formula & space group & case & functional & DOS near E$_F$ (about ±0.2 eV) [states/eV per atom] \\
\hline
Al$_8$Cu & I4/mmm, #139 & ε$_{biax}$ = -1% in the (001) plane & WC & 0.321 \\